Computed values

Crystal & Symmetry & Functional & Remark & Mixing energy relative to CeCd3 and YCd3 in the Fm-3m structure [meV per atom] \\
\hline
orthorhombic Cd9YCe2 & Immm & LDA & doubtful: it includes the strain energy of another functional's geometry & 5.647 \\